First-principles data

BaYCuS3 (space group Cmcm) by r2SCAN meta-GGA → shear elastic modulus 31 GPa, modulus of elasticity in tension 79 GPa
ilmenite NaNbO3 by r2SCAN meta-GGA → shear elastic modulus 44 GPa, modulus of elasticity in tension 112 GPa
cubic perovskite BaSnO3 by r2SCAN+rVV10 → ΔEf -2.56 eV atom⁻¹
CNS2F5 (001) surface (space group P-1) by r2SCAN+rVV10 → ionisation energy 7.28 eV
HoVB4 (space group Pbam), (211) surface by r2SCAN meta-GGA → γ_surf 2.53 J m⁻²
V3Cr2B6 (space group Cmmm) by r2SCAN meta-GGA → B0 303 GPa
CsVN2 (space group Fd-3m) by HSE06 hybrid DFT → theoretical minimum vertical gap between the valence and conduction bands 1.28 eV
Mn2GeI6 (space group P-31m) by r2SCAN+U+rVV10 → B0 19 GPa
ZnIn2SnO6 (space group R3) by r2SCAN+rVV10 → mass per unit volume 7.09 g/cm³, ΔE vs. competing phases 33 meV/atom, cohesive energy 4.59 eV atom⁻¹
La3CuSnSe7 (space group P63) by an optimally tuned hybrid (PBE-based) → SR exact-exchange weight from optimal tuning 29.7 %, mean-square spread of the Wannier orbital chosen for optimal tuning 2.93 Å²
α-Ca2SiO4 (space group P-3m1) by r2SCAN meta-GGA → net magnetization 0.00 Bohr magnetons per atom
ZrFe4As2 (space group Pnnm) by r2SCAN meta-GGA → V/N 14.1 Å³ per atom
NbMn2NiAs2 (space group Pmc21) by r2SCAN meta-GGA → ΔEf -0.43 eV atom⁻¹
juangodoyite Na2Cu(CO3)2 (space group P21/c) by r2SCAN+rVV10 → shear elastic modulus 21 GPa, modulus of elasticity in tension 56 GPa
TiO (space group Fm-3m) by r2SCAN meta-GGA → ΔEf -2.51 eV atom⁻¹ [observed: formation enthalpy = -519.7 kJ/mol (cubic, 298 K)]
AcTaO4 (space group Cmc21) by r2SCAN meta-GGA → B0 147 GPa
AgCuGa2Te2Se2 (11-1) surface (space group C2) by r2SCAN+rVV10 → γ_surf 0.50 J m⁻²
La3Ni2Sn3 (space group Cmcm) by r2SCAN meta-GGA → shear elastic modulus 33.2 GPa, modulus of elasticity in tension 86 GPa
Cd4BeTe5 (space group I-4) by r2SCAN+rVV10 → shear elastic modulus 17 GPa, modulus of elasticity in tension 46 GPa
elpasolite Cs2NaYF6 (100) surface (space group Fm-3m) by r2SCAN+rVV10 → ionisation energy 7.01 eV
Zr2Cu2Be15 (space group R-3m) by r2SCAN meta-GGA → ΔEf -0.25 eV atom⁻¹
LaBiOS2 (space group P21/m) by r2SCAN+rVV10 → net magnetization 0.00 Bohr magnetons per atom
PdInSb (space group P42/mmc) by r2SCAN+rVV10 → ΔEf -0.39 eV atom⁻¹
Y3Fe (space group Pnma), non-spin-polarized by r2SCAN meta-GGA → ΔEf 0.21 eV atom⁻¹